Computed values

[GGA-PBEsol] ScHfZr₆ (Amm2): calculated band gap = 0.0 eV
[HSE] Sn₂GeSi₄C₃ (Cm): calculated band gap = 0.0 eV
[HISS] MoCo2Al (P4/mmm), (110) surface, 5.7 Å film: calculated band gap = 0.0 eV
[HSE] UCu2Ge2 (I4/mmm), (100) surface, 4.0 Å film: calculated band gap = 0.0 eV [lab value: bulk UCu2Ge2 (ThCr2Si2 type, I4/mmm): band gap = 0 eV (a metal, no gap)]
[SG4] MgSc₂In (Pmmm): calculated band gap = 0.0 eV
[HISS+SOC] ordered LaAs₀.₅Sb₀.₅ (P4/mmm): calculated band gap = 0.0 eV
[HSE] GaVO₄ (gallium vanadate) (Cmcm), (110)-oriented surface, d_slab = 4.6 Å: calculated band gap = 4.0 eV
[HSE] TaMo7 (R-3m), (10-10) surface, 6.4 Å film: calculated band gap = 0.0 eV
[HSE] TlAsTe2 (R3m), (11-20) surface, 8.3 Å film: calculated band gap = 1.4 eV [lab value: bulk TlAsTe2 (amorphous): optical gap = 0.62 eV (300 K)]
[HSEsol] Ba2SeTe (R-3m): calculated band gap = 2.3 eV
[GGA-PBEsol] CsHg₂GaTe₄ (I222), (001)-oriented surface, d_slab = 14.1 Å: calculated band gap = 1.3 eV
[HSE] Ba₂Sn₂S₅O (I4/mmm): calculated band gap = 0.0 eV